Calculated properties

Mg2ZnO3 in Cc, at 300 K | r²SCAN | frequency below which heat is carried in 100 nm grains (50%) 106 cm-1 | frequency below which heat is carried in 100 nm grains (90%) 277 cm-1